First-principles data

RuTi (space group Pm-3m, #221), V_Ru–H complex, 1 Ru and 4 Ti around the hydrogen atom / r²SCAN / lowest of the three local vibrational mode energies of H (host atoms fixed): 102 meV / intermediate ħω of the three localized H modes in a rigid host lattice: 102 meV / energy of the highest of the three local vibrational modes of H in a frozen host lattice: 191 meV
TiSi2 (space group Fddd), H trapped at a vacancy of Si, H next to 1 Si and 2 Ti / r²SCAN / lowest of the three local vibrational mode energies of H (host atoms fixed): 71 meV / intermediate ħω of the three localized H modes in a rigid host lattice: 115 meV / energy of the highest of the three local vibrational modes of H in a frozen host lattice: 158 meV
Ti2AlN (space group P6_3/mmc, #194), H interstitial, H adjacent to 1 Al and 3 Ti, the most stable position when ZPE is not included / r²SCAN / lowest of the three local vibrational mode energies of H (host atoms fixed): 163 meV / intermediate ħω of the three localized H modes in a rigid host lattice: 163 meV / energy of the highest of the three local vibrational modes of H in a frozen host lattice: 187 meV
ZrB2 (space group P6/mmm, #191), diffusion of interstitial H, at the highest-energy saddle point for 3D diffusion, H coordinated by 2 B / r²SCAN / lower H vibrational frequency ħω normal to the jump path in a rigid host lattice: 149 meV / higher vibrational energy ħω of H perpendicular to the migration path (host atoms fixed): 285 meV
W2C (space group P-31m, #162), diffusion of interstitial H, at the highest-energy saddle point for 3D diffusion, H coordinated by 4 W and 3 C / r²SCAN / lower H vibrational frequency ħω normal to the jump path in a rigid host lattice: 183 meV / higher vibrational energy ħω of H perpendicular to the migration path (host atoms fixed): 239 meV
TiAl (space group P4/mmm, #123), V_Al–H complex, H at a site neighboring 4 Ti / r²SCAN (remark: run without spin, though r2SCAN would give the crystal moments) / lowest of the three local vibrational mode energies of H (host atoms fixed): 85 meV / intermediate ħω of the three localized H modes in a rigid host lattice: 129 meV / energy of the highest of the three local vibrational modes of H in a frozen host lattice: 129 meV
Ni3Si (space group Pm-3m, #221), V_Ni–H complex, H at a site neighboring 5 Ni / r²SCAN / lowest of the three local vibrational mode energies of H (host atoms fixed): 83 meV / intermediate ħω of the three localized H modes in a rigid host lattice: 134 meV / energy of the highest of the three local vibrational modes of H in a frozen host lattice: 134 meV
Au (space group Fm-3m, #225), H interstitial, other low-energy H position, CN = 3 (Au), 1.73 Å to the nearest regular Au lattice site / r²SCAN / lowest of the three local vibrational mode energies of H (host atoms fixed): 50 meV / intermediate ħω of the three localized H modes in a rigid host lattice: 109 meV / energy of the highest of the three local vibrational modes of H in a frozen host lattice: 109 meV
Nb2N (space group P-31m, #162), diffusion of interstitial H, at the highest-energy saddle point for 3D diffusion, H coordinated by 4 Nb and 3 N / r²SCAN / lower H vibrational frequency ħω normal to the jump path in a rigid host lattice: 193 meV / higher vibrational energy ħω of H perpendicular to the migration path (host atoms fixed): 242 meV
W (space group Im-3m, #229), H interstitial, lowest-energy site, H coordinated by 4 W / r²SCAN / lowest of the three local vibrational mode energies of H (host atoms fixed): 145 meV / intermediate ħω of the three localized H modes in a rigid host lattice: 192 meV / energy of the highest of the three local vibrational modes of H in a frozen host lattice: 192 meV